First-principles data

## AgFeO2 [C2/c], (001) surface, 5.0 Å film
DFT-HSE06 results
remark: doubtful: the run may have ended in a false, metastable or unconverged electronic or spin state
largest on-site spin moment: 2.618 Bohr magnetons

## Rb2N3I [P4/mbm, tetragonal], Se replacing I, sublattice concentration 1/8
DFT-HSE06 results
remark: doubtful
largest on-site spin moment: 0.863 Bohr magnetons

## ZnTe2V2O10 [P-1, triclinic], neutral vacant O site (site 1 of 5), 30 atoms per supercell
DFT-HSE06 results
remark: doubtful: differences from other cells or methods may come from unequal k-meshes, smearings or other settings
largest on-site spin moment: 0.785 Bohr magnetons

## zirconium vanadium sulfide ZrVS4 [Pc, monoclinic], (010) slab, 6.0 Å slab
DFT-PBEsol results
largest on-site spin moment: 0.881 Bohr magnetons

## Ta2VO6 [P42/mnm]
r²SCAN+D3(BJ) results
remark: not the ground state
largest on-site spin moment: 2.200 Bohr magnetons

## manganese zirconium oxide MnZrO3 [R3c, rhombohedral]
DFT-r2SCAN results
largest on-site spin moment: 4.465 Bohr magnetons

## K3NaFe2O8 [P-3m1]
LDA+U results
largest on-site spin moment: 1.512 Bohr magnetons

## cesium indium chromium iodide Cs2InCrI6 [Fm-3m, cubic], (110) slab, 8.3 Å slab
DFT-r2SCAN results
remark: not the ground state
largest on-site spin moment: 3.214 Bohr magnetons